Computed values

crystal	symmetry	theory	energy relative to the composition-weighted average of B2Al2NP3 and B2Al2NAs3 in their C2 forms [meV/atom]
B2Al2NAsP2	C2	RPA@r²SCAN	-17.99